formula	symmetry	method	remark	V/N [Å3/atom]
Na4Br3Cl	Pm-3m	DFT-r2SCAN	doubtful: the differences between the cells may be largely numerical noise or rounding	25